DFT results

* HfO2 in #29, O vacancy, charge -1, spin 1/2, on the O site with 4 Hf at a mean 2.18 Å, about C1 symmetry, nucleus: Hf with 7 O at 2.03 to 2.26 Å, 5.86 Å from the atom with the most spin: HSE06 hybrid DFT (remark: hardly checked against measurements for such a metal; the electron may be partly the host's own; the orbital term is left out, and may be large; the isotropic part lacks core polarization) A_iso(¹⁷⁷Hf) 10.2 MHz, dipolar ¹⁷⁷Hf hyperfine coupling constant T (A∥ = a_iso + 2T) 0.40 MHz
* gas-phase ion-pair formation e⁻ + Hf(NMe2)(OH) → Hf(OH)⁺ + NMe2⁻ + e⁻: B2GP-PLYP-D3(BJ)//ωB97X-D3(BJ) (remark: not checked against measurements) reaction threshold energy from thermochemistry at 0 K 10.01 eV
* otherwise clean silicon (001)-2×1 surface with one germanium atom just beneath the site, reaction SiH2Cl* → SiH2* + Cl* (decomposition of an adsorbed fragment; the group's Cl moves to a surface Si atom that is three or more bonds from its site, and its Si atom bonds to a surface Si atom that is two bonds from its site) at the two atoms of one dimer (Si-SiH2Cl and Si-Cl), periodic surface cell, 2.36 nm²: rev-vdW-DF2//r2SCAN+rVV10 (remark: not checked against measurements; a state with two lone dangling bonds may have a lower, spin-polarized form) reaction energy -0.42 eV
* Ru(cyclo[C(C(CH3)2)CHCHC(CH3)CHCH])(tmm) adsorbed on Ru(0001), tmm: trimethylenemethane: rev-vdW-DF2 (remark: this method missed its lab check) E_form (ref. Ru(s), CH4(g), H2(g)) 10.10 eV
* amorphous Ga-Zn oxide (Ga:Zn = 1:5), Zn atom (bonded to 5 O; 3.78 Å from the defect) at an O vacancy (charge 0; the missing O was bonded to 4 Zn; nearest metals Zn at 1.4 Å, Zn at 1.9 Å, Zn at 1.9 Å, Ga at 3.3 Å and Zn at 3.5 Å): r2SCAN meta-GGA (remark: not checked against measurements; a learned potential made the glass; with the core hole its sign may differ) initial-state Zn 1s binding energy relative to the average for zinc in the defect-free film -0.30 eV, initial-state ΔBE(Zn 1s) vs. the same atom without the defect -0.17 eV
* bare Cu(110) surface, recoil ejection of Cu from the surface, kick along the outward normal to the Cu atom, which has 11 Cu-Cu bonds to the surface and lies 1.14 Å below the highest atom, 0.72 nm² cell at 0 K, one trajectory after a recoil of 5.978 eV: r2SCAN molecular dynamics vertical rise Δz of Cu at 98.04 fs 3.53 Å, vertical rise Δz of Cu at 120.01 fs 4.06 Å, vertical rise Δz of Cu at 147.49 fs 4.59 Å, vertical rise Δz of Cu at 175.93 fs 5.03 Å, vertical rise Δz of Cu at 217.78 fs 5.57 Å
* Ga-doped 3C-SiC (F-43m) with 3.7% of the C sites substituted (1.8×10²¹ cm⁻³), neutral dopants arranged periodically, fixed undoped r2SCAN cell, without spin-orbit interaction: TASK on r2SCAN geometries (remark: not checked against measurements; one dopant per cell can't show mixed charge states) number of free carriers each dopant contributes to the host bands 0.00
* Pca2₁ HfO2 with In on 12.5% and Ta on 12.5% of the cation sites, fully relaxed Hf24In4Ta4O64 supercell, one special quasi-random structure: HSE06 hybrid DFT (remark: not checked against measurements) theoretical band gap (counting any defect levels) 5.3 eV
* bare TiN(100), reaction Ru(dmbd)(CO)3 → Ru(CO)3* + dmbd* (Ru(dmbd)(CO)3 = tricarbonyl(2,3-dimethylbutadiene)ruthenium) at a full inhibitor layer of trimethoxy(propyl)silane (bound by Si(nPr)(OMe)3 → SiC5H13O2* + CH3O*; 1.7 per nm²), less one molecule per cell,, 1.78 nm² cell, gas at 10 Pa: transition-state theory on r2SCAN+rVV10 (remark: not checked against measurements; an unconfirmed saddle; with estimated vibrations) Arrhenius activation energy of the reaction from the adsorbed state at 250 °C 1.25 eV, log10(A / s⁻¹) for the reaction from the adsorbed state at 250 °C 13.1, log10(k/s⁻¹) from the adsorbed state at 250 °C 1.1, log10 of the reaction probability at 250 °C -2.7
* gaseous Hf(NEt2)⁺, singlet, cation of: (diethylamido)hafnium: PBE0-D3(BJ)//ωB97X-D3(BJ) relative electronic energy of the triplet (singlet = 0) 0.28 eV
* zinc blende GaAs, Ga vacancy, lowest formation energy configuration for each q: HSE06 hybrid DFT formation energy relative to the unstrained crystal at -1.5% hydrostatic volume strain, charge -1, Fermi energy at the valence band edge -90 meV, formation energy relative to the unstrained crystal at +1.5% hydrostatic volume strain, charge -1, Fermi energy at the valence band edge 66 meV, strain-induced change in formation energy of the defect in charge state -1 with the Fermi level at the valence band maximum, most favourable orientation, (001) biaxial strain of -2% -374 meV, strain-induced change in formation energy of the defect in charge state -1 with the Fermi level at the valence band maximum, most favourable orientation, (001) biaxial strain of +2% -120 meV, change in defect formation energy at -1% strain under uniaxial stress along [110] for charge state -1, most favorable orientation, Fermi level at the VBM -106 meV, change in defect formation energy at +1% strain under uniaxial stress along [110] for charge state -1, most favorable orientation, Fermi level at the VBM -46 meV
* gas-phase electron-impact dissociative ionization HSCH2CH2SH + e⁻ → H⁺ + HSCH2CH2S + 2e⁻, parent molecule: 1,2-ethanedithiol: B2GP-PLYP-D3(BJ)//ωB97X-D3(BJ) (remark: not checked against measurements) reaction threshold energy from thermochemistry at 0 K 17.15 eV